tetragonal Ge1 Ni3 Se4 [I-42m], neutral selenium-on-germanium antisite defect, 32-atom supercell by LDA → density of states within about 0.4 eV of the Fermi level 0.770 states/eV per atom
Hf5Ti3C8 [Cm], B substituting for C (site 4 of 8), 1 in 24 by r²SCAN → density of states within about 0.4 eV of the Fermi level 0.156 states/eV per atom